Calculated properties

thiospinel V2CuS4 by DFT (PBEsol) (remark: doubtful: the average over energy may be far from the value at the Fermi level itself, and can even change the other way) -> density of states within about 0.4 eV of the Fermi level 0.820 states/eV per atom
tetragonal Ta (P42/mnm), +1% biaxial strain in the (001) plane by DFT (PBE) -> density of states within about 0.4 eV of the Fermi level 0.875 states/eV per atom, energy relative to the unstrained cell 3.285 meV/atom, mean in-plane stress, positive in tension 2.835 GPa
ZrTiV2Co4Si4 (Pm), +1% biaxial strain in the (001) plane by r2SCAN meta-GGA -> density of states within about 0.4 eV of the Fermi level 0.713 states/eV per atom, energy relative to the unstrained cell 2.807 meV/atom, mean in-plane stress, positive in tension 3.465 GPa
Nb3CN2 (C2/m), -1.5% biaxial strain in the (001) plane by DFT (PBE) -> density of states within about 0.4 eV of the Fermi level 0.425 states/eV per atom, energy relative to the unstrained cell 8.771 meV/atom, mean in-plane stress, positive in tension -8.285 GPa